First-principles data

monoclinic Y$_{3}$Au$_{4}$Ga$_{2}$ (110) surface [C2/m], 8.2 Å film; PBEsol; near-Fermi-level density of states (DOS, window half-width ≈ 0.2 eV) 0.656 states/eV per atom
orthorhombic Ba$_{2}$YPd$_{3}$Sb$_{4}$ [C222], tin replacing antimony ($\mathrm{Sn_{Sb}}$) (site 2 of 3), 1 in 12; r²SCAN+SOC; near-Fermi-level density of states (DOS, window half-width ≈ 0.4 eV) 0.368 states/eV per atom
triclinic ordered CuCoCl$_{3}$I$_{0.5}$Br$_{0.5}$ [P1]; PBEsol; bulk modulus B 7 GPa
Ru4Rh3Ni [P-6m2]; PBEsol; unit-cell edge length a 2.682 Å; lattice constant c 16.83 Å
tetragonal MgSO$_{4}$ (anhydrous magnesium sulfate) [I4$_{1}$/amd], (100) surface plane, 9.9 Å film; PBEsol; calculated direct gap E$_{g}$,dir 5.480 eV
cubic Ti$_{7}$Al [Fm$\bar{3}$m], silicon replacing aluminum ($\mathrm{Si_{Al}}$), 1 in 4; optPBE-vdW; near-Fermi-level density of states (DOS, window half-width ≈ 0.4 eV) 1.494 states/eV per atom
LiZrSe$_{2}$, (11$\bar{2}$0)-oriented film, about 11 Å thick, with Te for the outermost Se; MGGAC; near-Fermi-level density of states (DOS, window half-width ≈ 0.2 eV) 0.317 states/eV per atom
rhombohedral CaScSe$_{2}$ (11$\bar{2}$0) surface [R$\bar{3}$m], 5.9 Å film; HSE06; calculated band gap 0.0 eV
monoclinic Ag$_{2}$SnBiTe$_{4}$ [P2/m], silicon replacing bismuth ($\mathrm{Si_{Bi}}$), 1 in 4; MACE-MPA-0 (machine-learned potential); ΔE$_{sub}$ 1.0 eV
AlB2-type scandium diboride [P6/mmm], strontium replacing scandium ($\mathrm{Sr_{Sc}}$), 25% Sr; r²SCAN; unit-cell edge length a 3.209 Å; lattice constant c 3.728 Å; average distance from the dopant site to its 12 nearest neighbors 2.667 Å; relative change in mean atomic volume 10.46 %
monoclinic ordered BaSb$_{0.5}$As$_{0.5}$ [Cm]; PBEsol; average volume per atom 35 Å^3/atom
Mo4As3P [Pm], Ni substituting for As (site 1 of 3), 1 in 12; SevenNet-0 (machine-learned potential); ΔE$_{sub}$ 1.7 eV
tetragonal ordered MgSn$_{0.5}$Si$_{0.5}$N$_{2}$ [I$\bar{4}$], antimony replacing silicon ($\mathrm{Sb_{Si}}$), under -1.5% of biaxial strain in the (001) plane, 1 in 4; AM05; calculated largest E$_{g}$ near the Fermi energy 1.742 eV; calculated ε(lowest unoccupied) − ε(highest occupied) 0.000 eV
VGa3 [I4/mmm], Hg substituting for Ga (site 2 of 2), 1 in 27; r²SCAN+rVV10; ΔE$_{sub}$ 1.2 eV
rhombohedral TiTa$_{2}$NbC$_{4}$ [R3m]; r²SCAN; near-Fermi-level density of states (DOS, window half-width ≈ 0.4 eV) 0.306 states/eV per atom
tetragonal Ca$_{2}$MgAu$_{4}$Ga$_{3}$ [P$\bar{4}$m2], neutral gold-on-gallium antisite ($\mathrm{Au_{Ga}}$) (4-fold site), 30-atom cell; HSE03; near-Fermi-level density of states (DOS, window half-width ≈ 0.4 eV) 0.379 states/eV per atom